First-principles data

Q: What does PBE0-D3(BJ) give for the gas-phase reaction Y(triaz)3 → Y(triaz)2 + triaz (triaz: 1,3-diisopropyltriazenido)?
A: The d(Y-N) to the leaving ligand in the reactant is 2.353 Å, the cumulative Wiberg-Mayer bond order of the leaving ligand to the remaining fragment is 0.89, the QTAIM charge of the leaving ligand in the reactant is -0.75 e and the electronic dissociation energy to frozen fragments is 511 kJ/mol.